DFT results

1. amorphous SiO₂ surface with an OH density of 4.1 nm⁻², reaction Mo(CO)6 → Mo(CO)5* + CO at a full inhibitor layer of butylphosphonic acid (bound by BuPO3H2 + OH* → PC4H10O3* + H2O; 3.4 per nm²), less one molecule per cell,, cell footprint 1.45 nm²: ωB97M-V//r2SCAN+rVV10 (remark: not checked against measurements; from a constrained structure, not a true saddle; one patch of a glass that a learned potential made; the slab has a lower form) transition-state level, with the zero of energy at the separated reactants 1.11 eV, Ea from the adsorbed state 2.10 eV, ΔE‡ shift of the TS level by the inhibitor (inhibited − uninhibited, best site on each) 0.89 eV
2. bare Ru(0001), reaction Ru(EtCp)2 → C14H17Ru* + H* (by C-H scission; Ru(EtCp)2 = bis(ethylcyclopentadienyl)ruthenium) at a full inhibitor layer of pivalic acid (bound by tBuCOOH → C5H9O2* + ½ H2; 3.8 per nm²), 1.57 nm² cell: rev-vdW-DF2//r2SCAN+rVV10 (remark: not checked against measurements; an unconfirmed saddle; the inhibitors move aside, over an unknown barrier) transition-state level, with the zero of energy at the separated reactants 0.78 eV, Ea from the adsorbed state 1.36 eV, ΔE‡ shift of the TS level by the inhibitor (inhibited − uninhibited, best site on each) 2.61 eV
3. bare tungsten(110), reaction [C4H7O]* + Ru(tmm)(CO)3 → [C4H7O]Ru(tmm)(CO)2* + CO (Ru(tmm)(CO)3 = tricarbonyl(trimethylenemethane)ruthenium) at a full inhibitor layer of butanal (bound by butanal → C4H7O* + ½ H2; 4.0 per nm²), less one molecule per cell,, cell footprint 1.48 nm²: r2SCAN+rVV10 (remark: not checked against measurements; from a constrained structure, not a true saddle) transition-state level, with the zero of energy at the separated reactants -0.21 eV, Ea from the adsorbed state 0.71 eV
4. amorphous Al₂O₃ surface with an OH density of 7.2 nm⁻², reaction O-H* + MoCl5 → O-MoCl4* + HCl at a full inhibitor layer of butanoic acid (bound by nPrCOOH + OH* → C4H7O2* + H2O; 4.5 per nm²), cell footprint 1.11 nm²: rev-vdW-DF2//r2SCAN+rVV10 (remark: not checked against measurements; from a constrained structure, not a true saddle; one patch of a glass that a learned potential made; the slab has a lower form) transition-state level, with the zero of energy at the separated reactants 3.48 eV, Ea from the adsorbed state 4.00 eV, ΔE‡ shift of the TS level by the inhibitor (inhibited − uninhibited, best site on each) 4.49 eV